Computed values

formula & theory & remark & electron barrier [eV] & hole barrier [eV] \\
\hline
ScAl₃ (100) contact to t-HfO₂ (001) & r²SCAN+rVV10 with HSE06 band edges & this method failed a lab check: a barrier's change between two metals on one substrate & 1.40 & 4.91 \\